First-principles data

1. gaseous Ni(dmap)2, name: bis(1-dimethylamino-2-propoxo)nickel: G0W0@ωB97X-D3(BJ)//ωB97X-D3(BJ) (remark: not checked against measurements) BE of occupied level 7 (levels counted from the highest, degeneracies grouped) 9.7 eV, BE of occupied level 8 (levels counted from the highest, degeneracies grouped) 9.8 eV, BE of occupied level 9 (levels counted from the highest, degeneracies grouped) 9.8 eV, BE of occupied level 10 (levels counted from the highest, degeneracies grouped) 11.2 eV, BE of occupied level 11 (levels counted from the highest, degeneracies grouped) 12.0 eV, BE of occupied level 12 (levels counted from the highest, degeneracies grouped) 12.2 eV
2. gaseous MoO2(NMe2), name: (dimethylamido)dioxomolybdenum: G0W0@ωB97X-D3(BJ)//ωB97X-D3(BJ) (remark: not checked against measurements) BE of occupied level 7 (levels counted from the highest, degeneracies grouped) 13.1 eV, BE of occupied level 8 (levels counted from the highest, degeneracies grouped) 13.2 eV, BE of occupied level 9 (levels counted from the highest, degeneracies grouped) 14.1 eV, BE of occupied level 10 (levels counted from the highest, degeneracies grouped) 14.2 eV, BE of occupied level 11 (levels counted from the highest, degeneracies grouped) 14.9 eV, BE of occupied level 12 (levels counted from the highest, degeneracies grouped) 16.3 eV
3. gaseous WO(NMe2), name: (dimethylamido)oxotungsten: G0W0@ωB97X-D3(BJ)//ωB97X-D3(BJ) (remark: not checked against measurements) BE of occupied level 7 (levels counted from the highest, degeneracies grouped) 11.4 eV, BE of occupied level 8 (levels counted from the highest, degeneracies grouped) 11.8 eV, BE of occupied level 9 (levels counted from the highest, degeneracies grouped) 12.1 eV, BE of occupied level 10 (levels counted from the highest, degeneracies grouped) 12.1 eV, BE of occupied level 11 (levels counted from the highest, degeneracies grouped) 13.0 eV, BE of occupied level 12 (levels counted from the highest, degeneracies grouped) 13.9 eV
4. gaseous Ni(OMe), name: methoxonickel: G0W0@ωB97X-D3(BJ)//ωB97X-D3(BJ) (remark: not checked against measurements) BE of occupied level 7 (levels counted from the highest, degeneracies grouped) 9.3 eV, BE of occupied level 8 (levels counted from the highest, degeneracies grouped) 9.5 eV, BE of occupied level 9 (levels counted from the highest, degeneracies grouped) 9.9 eV, BE of occupied level 10 (levels counted from the highest, degeneracies grouped) 10.3 eV, BE of occupied level 11 (levels counted from the highest, degeneracies grouped) 10.9 eV, BE of occupied level 12 (levels counted from the highest, degeneracies grouped) 11.7 eV